With HSE06 ΔSCF on r2SCAN geometries, we obtain for the Mg_Al-Ge_Al associate in sapphire (Al2O3) (charge 0, atom: Mg with 6 O at 1.93 to 2.13 Å, part of the defect) (remark: such values missed their lab check, which had only other elements; the frozen core may make Mg's shifts 10 to 20% too large) a core-level Mg 2p binding-energy shift (relative to Mg on Al's site at charge -1) of 0.59 eV.
With r2SCAN on r2SCAN+rVV10 geometries, we obtain for a slab model of the tetragonal HfO2 (101) surface (P42/nmc, free-standing, 6 cation layers) (indexed on a 3.6 × 3.6 × 5.2 Å cell, with 2 H2O taken up on each face, doped with 1 Al for Hf and 1 interstitial H per 45 Å² cell, dopants in the middle layers) (remark: not checked against measurements; the doped film is only metastable; sensitive to the arrangement of H; its sign can depend on which middle layer the dopants took) a change on doping in the vacuum-level step (face with the higher vacuum level before doping minus face with the lower vacuum level before doping) of 0.20 eV.
With rev-vdW-DF2, we obtain for SiO/Mo3Si(110) (Si-terminated, Si precoverage 17.7 nm⁻²) (surface cell area 1.35 nm²) (remark: the surface itself rearranges; the search may have missed a lower arrangement of the layer) a net Bader charge on the adsorbate of -0.67 e, a work function change on adsorption of 0.02 eV and a highest harmonic wavenumber of the adsorbate of 767 cm-1.
With transition-state theory on r2SCAN+rVV10, we obtain for the reaction Si-O + H2 → Si-H + H-O of one molecule with one Si-O bond in La2Si2O7 (amorphous) (at one 1.63 Å bond between the attacked Si (bonded to 4 O) and the leaving O (bonded to 1 Si and 2 La, at 99° and 124° to the bond), selected for its low transition state) (remark: not checked against measurements; a learned potential made the glass; other bonds change too; may be several orders of magnitude too high; the search is unsure in glasses with a metal; the highest of 2 saddles; rough, as the saddle's unstable mode wasn't resolved; includes a lasting rearrangement of the glass; a higher saddle may lie on the way; no tunnelling or back reaction) a log10 of the rate per bond in s⁻¹ (in equilibrium with the gas at 1 bar, 25 °C) of -21.8.